Calculated properties

compound & symmetry & theory & Re ε_r at 633 nm wavelength & imaginary part of the dielectric function at 633 nm \\
\hline
YMgPt6 & P4/mmm & r²SCAN & 7.1 & 21 \\
Ca2Ni4InSb3 & P-4m2 & r²SCAN & -2.3 & 12 \\
NdFeSi & P4/nmm & r²SCAN & 0.50 & 14 \\
BaMg3In2 & C2/m & r²SCAN & -4.4 & 21 \\
Pt2Ag2Au3 & C2/m & r²SCAN & -8.0 & 19 \\
La2Ni5Cu5 & Pmmm & r²SCAN & -7.9 & 20 \\
ScPd2Cu & P4/mmm & r²SCAN & 9.3 & 32 \\
ZrTiCSe & P-3m1 & r²SCAN & 1.7 & 12 \\
Pt6ZnIn & P4/mmm & r²SCAN & 3.9 & 35 \\
PrCu4Al8 & I4/mmm & r²SCAN & -2.7 & 32 \\
YbPuRu2 & R-3m & r²SCAN & 6.1 & 21 \\
Zr5Pd9P7 & Amm2 & r²SCAN & 4.4 & 19 \\
lutetium dodecaboride & Fm-3m & r²SCAN & 8.3 & 4.6 \\
K2TlAs & Pbcm & r2SCAN+rVV10 & 9.5 & 6.1 \\
CaPt2Cu3 & P6/mmm & r²SCAN & -6.2 & 13 \\
Ca3RhN3 & P63/m & r²SCAN & 8.3 & 1.4 \\